DFT results

Compound & System & Method & Remark & Result \\
\hline
N on O's site with added H near the interface of amorphous Al2O3 on amorphous InGaZn4O7 & 6.4 Å into the amorphous InGaZn4O7 from interface 1 & hybrid DFT (HSE06) & one site in one model; a nearby site is lower; a lower state of another sort isn't counted; includes a wider rearrangement of the stack; an unsure charge correction; not checked against measurements & binding energy E_b referenced to an isolated H atom, positive for a bound state, for the Fermi level at the valence band maximum of amorphous InGaZn4O7 4.85 eV \\
the reaction SiH3CH3* → SiH2CH3* + H* on Si-terminated Mo3Si(110) precovered with 5.9 I per nm² & 1.35 nm² cell & r²SCAN+rVV10//rev-vdW-DF2 & not checked against measurements & ΔE_rxn (species adsorbed separately) 0.16 eV \\